According to transition-state theory on r2SCAN+rVV10, H2 adsorbed on amorphous Al2O3 with 7.2 OH per nm², carrying the product of O-H* + RuCpEt(CO)2 → O-RuEt(CO)2* + CpH (cell footprint 1.11 nm², gas pressure set to 10 Pa) (remark: not checked against measurements; one patch of a glass that a learned potential made; the precursor's own reaction is doubtful; the slab has a lower form) has a log10 of the equilibrium fractional coverage by the intact molecule at 250 °C, ignoring reactions of -7.6. At the transition-state theory on optB88-vdW//r2SCAN+rVV10 level, (cyclopentadienyl)trimethoxohafnium adsorbed on bare cubic-phase TaN(100) with a distortion (cell footprint 1.54 nm², gas pressure set to 10 Pa) (remark: not checked against measurements; a structure isn't fully relaxed; its electronic state is in doubt; the ideal slab's distortion is peculiar to this cell) shows a log10 of the equilibrium fractional coverage by the intact molecule at 250 °C, ignoring reactions of 0.0. According to transition-state theory on HSE06-D3(BJ)//r2SCAN+rVV10, tetrakis(dimethylamido)hafnium adsorbed on a full inhibitor layer of butyltrihydroxysilane (bound by Si(nBu)(OH)3 + OH* → SiC4H11O3* + H2O; 4.2 per nm²) on amorphous HfO2 with 6.7 OH per nm² (1.19 nm² cell, gas at 10 Pa) (remark: not checked against measurements; one patch of a glass that a learned potential made; the reference layer relaxed to a lower form; with estimated vibrations) has a log10 of the equilibrium fractional coverage by the intact molecule at 250 °C, ignoring reactions of -9.0. At the transition-state theory on r2SCAN+rVV10 level, tris(acetylacetonato)ruthenium adsorbed on a full inhibitor layer of acetic acid (bound by AcOH → C2H3O2* + ½ H2; 7.6 per nm²) on clean (0001) facet of Ru (cell footprint 1.57 nm², gas pressure set to 10 Pa) (remark: not checked against measurements; with estimated vibrations) shows a log10 of the equilibrium fractional coverage by the intact molecule at 250 °C, ignoring reactions of -10.7. At the transition-state theory on optB88-vdW//r2SCAN+rVV10 level, H2 adsorbed on methylated amorphous SiO2 (a model of SiOCH), with 2.8 Si-CH3 and 1.4 OH per nm², carrying the product of O-H* + Ru(EtCp)(NC4H4) → O-Ru(EtCp)* + pyrrole (cell footprint 1.45 nm², gas pressure set to 10 Pa) (remark: not checked against measurements; one patch of a glass that a learned potential made; the reference surface relaxed to a lower form; the slab may have a lower form) shows a log10 of the equilibrium fractional coverage by the intact molecule at 250 °C, ignoring reactions of -6.4. According to transition-state theory on optB88-vdW//r2SCAN+rVV10, WOCl4 adsorbed on a full inhibitor layer of butanethiol (bound by BuSH → C4H9S* + ½ H2; 5.6 per nm²) on clean TiN(100) (cell footprint 1.78 nm², gas pressure set to 10 Pa) (remark: not checked against measurements; the adsorbed precursor is ionized, so this holds only at about one per cell; the reference layer relaxed to a lower form; with estimated vibrations) has a log10 of the equilibrium fractional coverage by the intact molecule at 400 °C, ignoring reactions of -7.4. At the transition-state theory on optB88-vdW//r2SCAN+rVV10 level, tricarbonyl(trimethylenemethane)ruthenium adsorbed on a full inhibitor layer of aniline (bound by aniline + OH* → C6H6N* + H2O; 2.7 per nm²) on model native oxide of Mo: a-MoO3, 4.1 OH nm⁻² (cell footprint 1.46 nm², gas pressure set to 10 Pa) (remark: not checked against measurements; one patch of a glass that a learned potential made; with estimated vibrations) shows a log10 of the equilibrium fractional coverage by the intact molecule at 250 °C, ignoring reactions of -4.6. According to transition-state theory on r2SCAN+rVV10, H2 adsorbed on β-Si3N4(0001) with 6.0 OH and 6.0 NH per nm², carrying the product of O-H* + Ru(dmpd)2 → O-Ru(dmpd)* + Hdmpd (cell footprint 1.50 nm², gas pressure set to 10 Pa) (remark: not checked against measurements; the precursor's own reaction is doubtful; the slab has a lower form) has a log10 of the equilibrium fractional coverage by the intact molecule at 250 °C, ignoring reactions of -8.5. According to transition-state theory on rev-vdW-DF2//r2SCAN+rVV10, tetrakis(dimethylamido)molybdenum adsorbed on a full inhibitor layer of aniline (bound by aniline → C6H6N* + ½ H2; 2.7 per nm²) on bare W(110) (1.48 nm² cell, gas at 10 Pa) (remark: not checked against measurements; with estimated vibrations) has a log10 of the equilibrium fractional coverage by the intact molecule at 250 °C, ignoring reactions of -8.8. According to transition-state theory on r2SCAN+rVV10, (2,4-dimethylpentadienyl)(ethylcyclopentadienyl)ruthenium adsorbed on a full inhibitor layer of butanethiol (bound by BuSH → C4H9S* + ½ H2; 6.1 per nm²) on clean (111) facet of Cu (cell footprint 1.48 nm², gas pressure set to 10 Pa) (remark: not checked against measurements; with estimated vibrations) has a log10 of the equilibrium fractional coverage by the intact molecule at 250 °C, ignoring reactions of -11.8. According to transition-state theory on rev-vdW-DF2//r2SCAN+rVV10, tricarbonyl(trimethylenemethane)ruthenium adsorbed on a full inhibitor layer of butanethiol (bound by BuSH + OH* → C4H9S* + H2O; 5.8 per nm²), less one molecule per cell, on hydroxylated hexagonal La2O3(0001), with 10.0 OH per nm² (1.20 nm² cell, gas at 10 Pa) (remark: not checked against measurements; the slab has a lower form; the surface has many forms, and lower ones may exist; with estimated vibrations) has a log10 of the equilibrium fractional coverage by the intact molecule at 250 °C, ignoring reactions of -8.9. At the transition-state theory on optB88-vdW//r2SCAN+rVV10 level, Mo(CO)6 adsorbed on hydroxylated rutile-type SnO2(110) with 4.7 μ1-OH and 4.7 μ2-OH per nm² (cell footprint 1.29 nm², gas pressure set to 10 Pa) (remark: not checked against measurements; sensitive to the slab's thickness) shows a log10 of the equilibrium fractional coverage by the intact molecule at 250 °C, ignoring reactions of -8.7. At the transition-state theory on optB88-vdW//r2SCAN+rVV10 level, Mo(CO)6 adsorbed on a full inhibitor layer of 3-hexyne (bound by hexyne → C6H9* + ½ H2; 3.3 per nm²), less one molecule per cell, on bare Mo(110) (1.54 nm² cell, gas at 10 Pa) (remark: not checked against measurements; with estimated vibrations) shows a log10 of the equilibrium fractional coverage by the intact molecule at 250 °C, ignoring reactions of -9.7. At the transition-state theory on rev-vdW-DF2//r2SCAN+rVV10 level, (cyclopentadienyl)tris(dimethylamido)hafnium adsorbed on Si(100)-(2×1) surface with one OH and one H per dimer and all OH groups aligned on one side of the row (cell footprint 1.18 nm², gas pressure set to 10 Pa) (remark: not checked against measurements) shows a log10 of the equilibrium fractional coverage by the intact molecule at 250 °C, ignoring reactions of -9.0. According to transition-state theory on ωB97M-V//r2SCAN+rVV10, methoxo(methyl)bis(methylcyclopentadienyl)hafnium adsorbed on 4H-SiC(0001), with one OH on each top Si atom (0.98 nm² cell, gas at 10 Pa) (remark: not checked against measurements; on the hexagonally stacked one of this polytype's two terraces) has a log10 of the equilibrium fractional coverage by the intact molecule at 250 °C, ignoring reactions of -6.7. According to transition-state theory on HSE06-D3(BJ)//r2SCAN+rVV10, H2O adsorbed on a full inhibitor layer of ethanol (bound by EtOH + OH* → C2H5O* + H2O; 5.6 per nm²) on Cu2O(100) with 5.6 bridging OH/nm² (model of native copper oxide) (cell footprint 1.43 nm², gas pressure set to 10 Pa) (remark: r2SCAN+rVV10 missed its lab check on layers' densities and losses) has a log10 of the equilibrium fractional coverage by the intact molecule at 250 °C, ignoring reactions of -10.7.